Q: What does r2SCAN meta-GGA give for BiTiO<sub>4</sub> (#2)?
A: The shear modulus is 70 GPa and the Young's modulus is 181 GPa.

Task: estimate the r2SCAN meta-GGA result for SrGe6N8 (Imm2).
Answer: shear modulus 73 GPa and Young's modulus 181 GPa

Q: What does r2SCAN meta-GGA give for Mg2TeSe (P-4m2)?
A: The shear modulus is 15 GPa and the Young's modulus is 41 GPa.

Task: estimate the r2SCAN+rVV10 result for CeSnPN (#166).
Answer: shear modulus 33 GPa and Young's modulus 84 GPa

Task: estimate the r2SCAN+U result for Li<sub>3</sub>NiFe<sub>4</sub>O<sub>8</sub> (#1).
Answer: shear modulus 91 GPa and Young's modulus 228 GPa

Task: estimate the r2SCAN+U result for Fe<sub>2</sub>Al<sub>4</sub>O<sub>9</sub> (#165).
Answer: shear modulus 132 GPa and Young's modulus 334 GPa

Task: estimate the r2SCAN+rVV10 result for ordered AgGaTe<sub>1.5</sub>S<sub>0.5</sub> (#5).
Answer: shear modulus 17 GPa and Young's modulus 46 GPa

Task: estimate the r2SCAN meta-GGA result for CsCu<sub>3</sub>TiSe<sub>4</sub> (#11).
Answer: shear modulus 12 GPa and Young's modulus 31 GPa

Task: estimate the r2SCAN meta-GGA result for Ta<sub>2</sub>AuAl<sub>3</sub> (#194).
Answer: shear modulus 112 GPa and Young's modulus 277 GPa

Q: What does r2SCAN meta-GGA give for Ra4ZrO6 (R-3c)?
A: The shear modulus is 35 GPa and the Young's modulus is 90 GPa.

Task: estimate the r2SCAN meta-GGA result for Tb5Zn2Sb (I4/mcm).
Answer: shear modulus 33 GPa and Young's modulus 84 GPa

Q: What does r2SCAN meta-GGA give for In2S3 (R-3c)?
A: The shear modulus is 28 GPa and the Young's modulus is 75 GPa.

Task: estimate the r2SCAN meta-GGA result for LiScTeSe (#156).
Answer: shear modulus 14 GPa and Young's modulus 37 GPa

Q: What does r2SCAN meta-GGA give for Zn<sub>3</sub>Te<sub>2</sub>Se (#44)?
A: The shear modulus is 27 GPa and the Young's modulus is 69 GPa.

Task: estimate the r2SCAN meta-GGA result for Sc<sub>5</sub>SbSe<sub>5</sub> (#8).
Answer: shear modulus 46 GPa and Young's modulus 112 GPa

Task: estimate the r2SCAN+rVV10 result for GaSb2Te4 (R-3m).
Answer: shear modulus 13 GPa and Young's modulus 35 GPa

Q: What does r2SCAN meta-GGA give for ScZr<sub>2</sub>Bi (#131)?
A: The shear modulus is 25 GPa and the Young's modulus is 69 GPa.

Q: What does r2SCAN meta-GGA give for RuRh2 (I4/mmm)?
A: The shear modulus is 185 GPa and the Young's modulus is 459 GPa.

Task: estimate the r2SCAN meta-GGA result for LaNi<sub>3</sub>Rh<sub>2</sub> (#65).
Answer: shear modulus 68 GPa and Young's modulus 180 GPa

Q: What does r2SCAN+rVV10 give for Cu<sub>5</sub>As (#65)?
A: The shear modulus is 48 GPa and the Young's modulus is 131 GPa.

Q: What does r2SCAN+rVV10 give for hexagonal zinc indium sulfide (#164)?
A: The shear modulus is 16 GPa and the Young's modulus is 43 GPa.

Q: What does r2SCAN meta-GGA give for tetrapalladium sulfide (Pd<sub>4</sub>S) (#114)?
A: The shear modulus is 39 GPa and the Young's modulus is 108 GPa.

Task: estimate the r2SCAN+rVV10 result for La<sub>4</sub>Pt<sub>2</sub>Bi (#63).
Answer: shear modulus 18 GPa and Young's modulus 49 GPa

Task: estimate the r2SCAN meta-GGA result for NaCd (#227).
Answer: shear modulus 11 GPa and Young's modulus 29 GPa

Task: estimate the r2SCAN meta-GGA result for Y<sub>3</sub>MgIn<sub>2</sub> (#164).
Answer: shear modulus 34 GPa and Young's modulus 85 GPa

Q: What does r2SCAN meta-GGA give for Sc<sub>6</sub>FeCu<sub>5</sub> (#71)?
A: The shear modulus is 37 GPa and the Young's modulus is 99 GPa.

Task: estimate the r2SCAN+rVV10 result for pseudowollastonite-type strontium metasilicate.
Answer: shear modulus 45 GPa and Young's modulus 115 GPa

Task: estimate the r2SCAN+rVV10 result for In<sub>2</sub>GeTe (#122).
Answer: shear modulus 21 GPa and Young's modulus 54 GPa

Task: estimate the DFT-LDA result for NiIrSi (#62).
Answer: shear modulus 81 GPa and Young's modulus 221 GPa

Q: What does r2SCAN meta-GGA give for orthorhombic lanthanum titanium trioxide?
A: The shear modulus is 73 GPa and the Young's modulus is 191 GPa.

Q: What does r2SCAN meta-GGA give for potassium hexafluorotantalate (KTaF<sub>6</sub>) (#132)?
A: The shear modulus is 4 GPa and the Young's modulus is 11 GPa.

Task: estimate the r2SCAN meta-GGA result for BaSrGdBiO6 (P-1).
Answer: shear modulus 62 GPa and Young's modulus 160 GPa